* an isolated pair of neutral Cu and Xe atoms, lowest electronic state found, positive if the Xe end is positive: scalar-relativistic r2SCAN dipole moment function μ(R) at R = 0.7 Å 1.89 D, dipole moment function μ(R) at R = 0.8 Å 0.68 D, dipole moment function μ(R) at R = 0.9 Å 0.93 D, dipole moment function μ(R) at R = 1 Å 1.76 D, dipole moment function μ(R) at R = 1.1 Å 2.28 D, dipole moment function μ(R) at R = 1.2 Å 2.52 D
* Mg–Rb pair (neutral atoms, isolated), lowest electronic state found, positive when Rb carries the partial positive charge: scalar-relativistic r2SCAN dipole moment function μ(R) at R = 1.8 Å 6.62 D, dipole moment function μ(R) at R = 2 Å 6.83 D, dipole moment function μ(R) at R = 2.2 Å 6.95 D, dipole moment function μ(R) at R = 2.4 Å 7.02 D, dipole moment function μ(R) at R = 2.6 Å 7.13 D, dipole moment function μ(R) at R = 2.8 Å 0.81 D
* gaseous Ru(OMe)3, name: trimethoxoruthenium: ωB97M-V without VV10//ωB97X-D3(BJ) magnitude of the dipole moment 1.14 D
* gaseous Rh(OH), name: hydroxorhodium: ωB97M-V without VV10//ωB97X-D3(BJ) magnitude of the dipole moment 3.53 D
* gaseous Al(C9H18NO)(C7H13N)H2 (C9H18NO has SMILES CC1(C)CCCC(C)(C)N1[O-], C7H13N has SMILES C1CN2CCC1CC2), from the crystal with space group P21/m, 2 formula units per primitive cell: rev-vdW-DF2 net dipole moment 5.18 D, average length of the Al–O bonds 1.781 Å, average length of the Al–N bonds 2.040 Å
* an isolated pair of neutral S and Xe atoms, lowest electronic state found, positive if the Xe end is positive: scalar-relativistic r2SCAN dipole moment function μ(R) at R = 1.2 Å 0.14 D, dipole moment function μ(R) at R = 1.3 Å 0.42 D, dipole moment function μ(R) at R = 1.4 Å 0.86 D, dipole moment function μ(R) at R = 1.5 Å 1.35 D, dipole moment function μ(R) at R = 1.6 Å 1.85 D, dipole moment function μ(R) at R = 1.8 Å 2.71 D
* gaseous RuO2(OH)2, name: dihydroxodioxoruthenium: ωB97M-V without VV10//ωB97X-D3(BJ) magnitude of the dipole moment 2.08 D
* gaseous Fe(thd)3, thd: 2,2,6,6-tetramethyl-3,5-heptanedionato: PBE0-D3(BJ) (remark: a ground state's spin is unsure) magnitude of the dipole moment 1.41 D, E(HOMO) -6.44 eV, calculated HOMO-LUMO energy gap 4.03 eV, ZPE correction to the electronic energy 2228.4 kJ/mol, S⦵(298 K) 1122 J/(mol K), harmonic wavenumber of the strongest infrared band 1624 cm⁻¹
* gaseous Y(NCO)3: PBE0-D3(BJ) magnitude of the dipole moment 0.01 D, E(HOMO) -8.52 eV, calculated HOMO-LUMO energy gap 5.80 eV, ZPE correction to the electronic energy 102.2 kJ/mol, S⦵(298 K) 450 J/(mol K), harmonic wavenumber of the strongest infrared band 2312 cm⁻¹
* Ca–Sr pair (neutral atoms, isolated), lowest electronic state found, positive when Sr carries the partial positive charge: scalar-relativistic r2SCAN dipole moment function μ(R) at R = 3.25 Å 0.75 D, dipole moment function μ(R) at R = 3.5 Å 0.81 D, dipole moment function μ(R) at R = 3.75 Å 0.36 D, dipole moment function μ(R) at R = 4 Å 0.32 D
* gaseous SiMe2(NCO), name: (isocyanato)dimethylsilicon: ωB97M-V without VV10//ωB97X-D3(BJ) magnitude of the dipole moment 2.89 D
* gaseous TaCl4(OPh): PBE0-D3(BJ) magnitude of the dipole moment 3.85 D, E(HOMO) -7.36 eV, calculated HOMO-LUMO energy gap 4.54 eV, ZPE correction to the electronic energy 263.7 kJ/mol, S⦵(298 K) 509 J/(mol K), harmonic wavenumber of the strongest infrared band 1311 cm⁻¹
* gaseous Ga(vinyl)3: PBE0-D3(BJ) magnitude of the dipole moment 0.00 D, E(HOMO) -7.68 eV, calculated HOMO-LUMO energy gap 6.05 eV, ZPE correction to the electronic energy 330.1 kJ/mol, S⦵(298 K) 404 J/(mol K), harmonic wavenumber of the strongest infrared band 596 cm⁻¹
* gaseous ZnMe2(PH3), name: dimethyl(phosphine)zinc: ωB97M-V without VV10//ωB97X-D3(BJ) magnitude of the dipole moment 1.95 D
* F–Cu pair (neutral atoms, isolated), lowest electronic state found, positive when Cu carries the partial positive charge: scalar-relativistic r2SCAN dipole moment function μ(R) at R = 1 Å -0.34 D, dipole moment function μ(R) at R = 1.1 Å 0.62 D, dipole moment function μ(R) at R = 1.2 Å 1.47 D, dipole moment function μ(R) at R = 1.3 Å 2.20 D, dipole moment function μ(R) at R = 1.4 Å 2.83 D, dipole moment function μ(R) at R = 1.5 Å 3.39 D
* gaseous TiF4(NH3), name: amminetetrafluorotitanium: ωB97M-V without VV10//ωB97X-D3(BJ) magnitude of the dipole moment 5.25 D